monoclinic Pt2HfS3Se3 (Cm, no. 8), 2D sheet, number of layers: 1 by rVV10 (remark: doubtful) → ionisation energy 5.70 eV
InGaS2 (P21/m), (100) surface, 12.7 Å film by DFT-HSE06 → computed lowest direct bandgap 2.081 eV
orthorhombic SrHN (Pnma, no. 62), (010)-oriented surface, 3.9 Å thin film by DFT-PBEsol → film thickness measured between the outermost atomic centers 3.283 Å, minimum interatomic distance 1.039 Å
tetragonal AlAu (P4/nmm, no. 129), (110)-oriented surface, 10.0 Å thin film by DFT-HSE06 → work function 4.53 eV